tetragonal Ca$_2$CuFeO$_3$Se [P4/nmm, No. 129]
functional: r²SCAN shifted to the HSE06 gap
refractive index for 589 nm light polarised normal to the c axis: 2.51
n (E ∥ c, λ = 589 nm): 2.45

tetragonal Rb$_5$PdAuO$_2$ (rubidium palladium gold oxide) [P4/mmm, No. 123]
functional: r²SCAN+rVV10
number of 4p electrons per rubidium atom in filled states: 5.9
occupied Rb 4p band centre relative to E$_F$: -12.27 eV
number of 4d electrons per palladium atom in filled states: 9.2
occupied Pd 4d band centre relative to E$_F$: -1.67 eV
number of 5d electrons per gold atom in filled states: 9.9
occupied Au 5d band centre relative to E$_F$: -4.33 eV

SnGeSe2 [Pmc21]
functional: r²SCAN+rVV10
ratio of bulk modulus to shear modulus: 1.46
longitudinal sound velocity: 3.17 km s⁻¹
shear-wave speed c$_s$: 1.90 km s⁻¹
average acoustic velocity: 2.10 km s⁻¹
Debye temperature θ$_D$: 213 K
minimal lattice thermal conductivity (k$_{min}$): 0.45 W/m-K

SrY2Ir2 [I4/mmm]
functional: r2SCAN
shear modulus: 27.3 GPa
tensile modulus: 73.8 GPa
Poisson's ratio ν: 0.35
theoretical density: 8.39 g/cm3
bulk modulus (K): 80.8 GPa
universal anisotropy index A^U: 0.63

NbIr2Cu [I4/mmm]
functional: r2SCAN
ε′(633 nm): 4.7
absorptive part ε$_2$ of the complex permittivity for 633 nm light: 19

monoclinic LiTeO$_2$Cl [P2$_1$/m, No. 11]
functional: HSE06
calculated band-gap energy: 3.88 eV

alpha-uranophane (CaU$_2$Si$_2$O$_{10}$(OH)$_2$·5H$_2$O)
functional: r²SCAN shifted to the HSE06 gap
long-wavelength index of refraction: 1.68
optical dielectric constant: 2.83
index of refraction at 589 nm: 1.71
long-wavelength Δn: 0.075
birefringence at a wavelength of 589 nm: 0.066
Abbe no.: 32

FeSn2V3(PO4)6 [P1], 119Sn Mössbauer spectrum
functional: r2SCAN
⟨δ⟩ relative to CaSnO$_3$ or SnO$_2$: 3.84 mm/s

Bi2FeO6 [P42/mnm]
functional: r²SCAN+U
stiffness coefficient c$_{11}$: 188 GPa
stiffness coefficient c$_{12}$: 131 GPa
stiffness coefficient c$_{13}$: 121 GPa
stiffness coefficient c$_{33}$: 314 GPa
stiffness coefficient c$_{44}$: 69.6 GPa
stiffness coefficient c$_{66}$: 104 GPa

triclinic C$_{22}$H$_{22}$CoN$_8$O$_6$S$_2$ [P$\bar{1}$, No. 2]
functional: r²SCAN+rVV10
stiffness coefficient c$_{11}$: 18.6 GPa
stiffness coefficient c$_{12}$: 5.8 GPa
stiffness coefficient c$_{13}$: 9.6 GPa
stiffness coefficient c$_{22}$: 31.2 GPa
stiffness coefficient c$_{23}$: 14.3 GPa
stiffness coefficient c$_{33}$: 35.0 GPa

tetragonal ZrPt$_2$In$_7$ intermetallic [I4/mmm, No. 139]
functional: r2SCAN
shear modulus: 37.5 GPa
tensile modulus: 99.6 GPa
Poisson's ratio ν: 0.33
theoretical density: 9.69 g/cm3
bulk modulus (K): 97.0 GPa
universal anisotropy index A^U: 0.05

tetragonal Ni$_5$Si$_3$ (nickel silicide) [I4cm, No. 108]
functional: r2SCAN
mean atomic volume: 11.3 Å³/atom

C12H30I4N2 [C2/m]
functional: r²SCAN+rVV10
E above hull: 84 meV per atom
E$_{coh}$: 3.90 eV atom⁻¹
theoretical density: 2.21 g/cm3
formation energy with SOC: -0.189 eV atom⁻¹

SrMg4Pt [Pmma]
functional: r2SCAN
interband ε$_2$ at 3 eV: 4.9
interband ε$_2$ at 5 eV: 2.8

YAuS2 [Pnma]
functional: HSE06
calculated minimum direct band gap: 3.04 eV
calculated SOC-corrected band gap: 2.97 eV
calculated smallest direct gap including spin–orbit coupling (SOC): 2.97 eV

monoclinic Y$_2$MgVO$_6$ (yttrium magnesium vanadium oxide) [C2/m, No. 12]
functional: r²SCAN+U
electron effective mass: 5.40 m_e